DFT results

Crystal & Symmetry & Case & Functional & Remark & CBM depth below vacuum [eV] \\
\hline
(11$\bar{2}$0)-oriented CaZnSbH surface & R3m & d$_{slab}$ = 4.3 Å & BLYP+D3(BJ) & - & 2.2 \\
ordered GaSe$_{0.5}$S$_{0.5}$ & - & neutral sulfur-on-gallium antisite ($\mathrm{S_{Ga}}$) (next to 1 Ga, 2 S and 1 Se) in a sheet, simulation box of 32 atoms & DFT (LDA) & doubtful & 5.6 \\
(1 1 0)-oriented Ca$_2$V$_2$O$_7$ surface & C2/m & d$_{slab}$ = 5.6 Å & r2SCAN+D3(BJ)-ATM & - & 3.5 \\
SrZnO2 & Pnma & (100) surface, 8.7 Å film & DFT (LDA) & doubtful: the cells may differ in a second way, such as a distortion that only some of them made, so their differences needn't come from the stated change & 3.5 \\
(11$\bar{2}$0)-oriented La$_2$NiZnO$_6$ surface & R$\bar{3}$ & d$_{slab}$ = 8.2 Å & DFT (LDA) & - & 5.9 \\
KF & Pm-3m & (110) surface, 9.0 Å film & DFT-PBEsol & - & 0.7 \\
(11$\bar{2}$0)-oriented ZnSiO$_3$ surface & R3m & d$_{slab}$ = 7.8 Å & DFT-r2SCAN & - & 3.9 \\
YHSe2 & P21/m & sheet, 2 layers & vdW-DF2 & - & 4.2 \\
ordered In$_{0.75}$Ga$_{0.25}$Se$_{0.75}$S$_{0.25}$ & Pm & two-dimensional (2D) nanosheet, 2-layer & DFT (LDA) & doubtful & 4.7 \\
(1 1 0)-oriented Rb$_2$TeSe$_2$ surface & Cmc2$_1$ & d$_{slab}$ = 19.0 Å & DFT-PBEsol & - & 3.1 \\
Ni$_2$PtF$_8$ & - & slab model of the (001) surface, about 8 Å thick, orientation given in the ordered crystal's axes, with hydrogen in place of the outermost fluorine & DFT-HSE06 & - & 3.2 \\
Na5Cl4Br & C2/m & (110) surface, 3.8 Å film & HISS & - & 2.0 \\